Calculated properties

Formula	Space group	System	Theory	Remark	Result
(OH + H)/Si0.5Ge0.5(100) (one Si–OH and one Ge–H per dimer, alternate sides of the row)	-	etch step (*Ge)(*GeH)(*Si)Si(OH) + HF(g) → (*Ge)(*GeH)(*Si)SiF + H2O(g) (HF replacing OH), reactant geometry at Si: r(Si–O) = 1.66, r(Si–Si) = 2.36, r(Si–Ge) = 2.40 and 2.47 Å, scissile bond 1.66 Å, A_cell = 1.22 nm²	HSE06-D3(BJ)//r2SCAN+rVV10 with a CCSD(T) cluster correction	r2SCAN+rVV10 missed its lab check on barriers; one random arrangement of the alloy	forward barrier from the adsorbed state 1.30 eV; E(TS) − E(separated reactants) 0.70 eV; activation energy of the reverse reaction starting from the adsorbed products 1.36 eV
an extra Ga atom in amorphous Ta36Si14N50	-	relaxed from the largest voids, mean over sites	RPBE on r2SCAN geometries	not checked against measurements; a learned potential made the glass; the glass settled further at some sites	heat of solution relative to bulk Ga 1.08 eV
polar orthorhombic HfO2	Pca21	point defect Ag_i	DD-RSH-CAM	-	distance between Ag and its nearest neighbor O in the +3 charge state 1.92 Å; distance between Ag and its nearest neighbor O in the +2 charge state 1.99 Å; distance between Ag and its nearest neighbor O in the +1 charge state 2.10 Å; distance between Ag and its nearest neighbor O in the -1 charge state 2.26 Å
amorphous In-Ga-Zn oxide (In:Ga:Zn = 4:2:3)	-	In atom (bonded to 5 O; 3.51 Å from the defect) at an O vacancy holding one H (charge +1; as H on metal; the missing O was bonded to 1 In, 1 Ga and 1 Zn; nearest metals Ga at 1.8 Å, In at 2.1 Å, Zn at 2.4 Å, In at 3.2 Å and Zn at 3.3 Å)	LAK on r2SCAN geometries	such values missed their lab check, which had only other elements; a learned potential made the glass; the sign means little, as η is near 1	¹¹⁵In NMR quadrupolar coupling parameter C_Q 156 MHz
amorphous In2O3	-	In atom (bonded to 6 O at 2.11 to 2.31 Å) (the 2nd highest in coupling of 3 such), defect-free, quenched sample 3	r²SCAN	such values missed their lab check, which had only other elements; a learned potential made the glass; the sign means little, as η is near 1	¹¹⁵In NMR quadrupolar coupling parameter C_Q 196 MHz; EFG asymmetry parameter η 0.99
amorphous indium gallium zinc oxide with an atomic ratio of In:Ga:Zn = 2:2:1	-	O atom (bonded to 3 In at 2.05 to 2.14 Å), pristine, quenched model 2	HSE06 on r2SCAN geometries	such values missed their lab check; a learned potential made the glass	C_Q(¹⁷O) 3.46 MHz
Mg solute at the bcc Mo Σ5 (001) twist grain boundary	-	A = 0.99 nm² per solute	r²SCAN	not checked against measurements	surface segregation energy from a substitutional site in bulk Mo, solute at its most stable site on either fracture surface (negative if bound) -2.15 eV
delta-Ni2Al3	P-3m1	r2SCAN structure	LAK	-	average Fermi velocity 8.40 ×10⁵ m/s
gas-phase reaction GaMe2(NMe2) → GaHMe2 + MeN=CH2	-	-	PBE0-D3(BJ)	-	absolute value of the TS imaginary frequency 590 1/cm; transition-state C-H bond length (bond being broken) 1.719 Å; transition-state Ga-N bond length (bond being broken) 2.101 Å; RTS(Ga-H) for bond formation 1.707 Å
single Ru adatom on suspended graphene with one C vacancy, biaxially stretched by 2%	-	as adsorbed	r2SCAN+rVV10	this method missed its lab check	out-of-plane distance from the centre plane of the sheet 1.15 Å
cyclo[CCH(O)CH2CH2CCHCHCH]_ad → CCHCHCHCCH2CH2CHO_ad on the (111) surface of Rh	-	-	rev-vdW-DF2	-	d(C–C) at the saddle point for the bond being cleaved 2.09 Å; ν_imag of the transition state (magnitude, slab frozen) 472 1/cm; total net Bader charge of the adsorbed species in the TS geometry -0.73 e; zero-point vibrational energy correction to the forward reaction barrier -0.07 eV
H2O adsorbed on low-cristobalite SiO2(101) with a surface Cl density of 4.9 nm⁻²	-	adsorbed as the whole molecule, 0.61 per square nanometre	rev-vdW-DF2//r2SCAN+rVV10	not checked against measurements	adsorption energy, defined as E(adsorbate/surface) − E(surface) − E(free adsorbate) -0.20 eV